DFT results

| formula | space group | case | functional | remark | result |
|---|---|---|---|---|---|
| otherwise hydrogen-terminated 4H-SiC(0001) surface with steps one bilayer high | - | reaction NH3(g) → NH2* + H* (dissociative adsorption) at two neighbouring atoms of a step's edge (bare C and bare C), 2.62 nm² cell | transition-state theory on r²SCAN+rVV10 | this method missed its lab check on barriers; a spin crossing wasn't calculated | log10 of the gas-surface reaction rate in s⁻¹ per free site at a reactant gas pressure of 1 Torr and 1100 °C 4.5; log10 of the gas-surface reaction rate in s⁻¹ per free site at a reactant gas pressure of 1 Torr and 1350 °C 4.1; log10 of the gas-surface reaction rate in s⁻¹ per free site at a reactant gas pressure of 1 Torr and 1600 °C 3.9 |
| HfVP | Pnma, orthorhombic | r2SCAN structure, axes b < a < c | HSE06 + Boltzmann transport with a constant mean free path | the same calculation in r2SCAN missed its lab check; a component's sign depends on the scattering that is assumed | low-field Hall coefficient R_0 for H ∥ a at T = 295 K 1.80 ×10⁻¹⁰ m³/C; ordinary Hall coefficient R_0 at 295 K in a weak field parallel to b (negative for electron-like carriers) 2.79 ×10⁻¹⁰ m³/C; ordinary Hall resistivity per unit field ρ_H/B at 295 K for weak B along c (negative for electron-like conduction) -5.07 ×10⁻¹⁰ m³/C; directional mean of the ordinary Hall coefficient for ω_cτ ≪ 1 at 295 K (R_H < 0 for electrons) -0.157 ×10⁻¹⁰ m³/C |
| bare Al(111) surface | - | Cl atom (in Cl4Mo; bonded to Mo; one of 2 alike) of the adsorbed product of the step MoCl5 → MoCl4* + Cl*, coverage 0.91 per nm² | r²SCAN on r²SCAN+rVV10 geometries | the product may have lower forms | ground-state q_Bader(Cl) -0.65 e; Q_Bader of Cl (final state, incl. core-hole charge) -0.05 e; Bader electrons gained by the adsorbate upon core-hole creation (overestimates the charge transfer) 0.62; spread of the Cl 2p3/2 initial-state shifts across like atoms (highest minus lowest) 0.09 eV |
| an extra Ir atom in organosilicate glass (SiCOH) with two methyl groups to three Si | - | charge 0, mean over cells | r²SCAN | not checked against measurements; the glass is a bond-switching model; a saddle is unconfirmed; a lower path may be missing | migration barrier over 10 Å from the lowest-energy site 2.42 eV |
| amorphous SiO2 with 4.1 OH per 100 Å² of surface | - | inhibitor layer of trimethoxy(propyl)silane (bound by Si(nPr)(OMe)3 + H* → SiC5H13O2* + CH4O), 1.45 nm² cell | ωB97M-V//r²SCAN+rVV10 | r2SCAN+rVV10 missed its lab check on layers' densities and losses; one patch of a glass that a learned potential made; the slab has a lower form; this layer may not form | saturation coverage θ_sat (filled until no sites remain or further molecules gain over 0.6 eV less than the first) 2.8 molecules per nm² |
| F-atom loss on electron ionization of gaseous CF3SH (products: CF2SH⁺ + F + 2 e⁻) | - | parent molecule: trifluoromethanethiol | r²SCAN-D4//ωB97X-D3(BJ) | not checked against measurements | thermochemical threshold E_th(0 K) 12.67 eV |
| interstitial molecular N2 in amorphous In-Ga-Zn-O with In:Ga:Zn of 2:2:1 | - | at a site beside a void where it rests at charge 0 as an N2 molecule, with N bonded to no metal, and N bonded to no metal, Fermi level at the conduction band minimum, against N2 gas | DD-PBE0 | a learned potential made the glass; not checked against measurements; without dispersion; one site in one model | E_form, charge state 0 1.45 eV |
| diffusion of the Si vacancy along the coincidence interface of tetragonal WSi2(110) with N-terminated TiN(111) | - | matched at 4:9 surface cells, rotated by 0.2°, TiN strained by 1.2% and 0.4% | GGA-PBEsol | the same calculation in r2SCAN missed its lab check; an idealized interface | E_segr vs the same defect in bulk WSi2 (<0 = bound) -0.88 eV |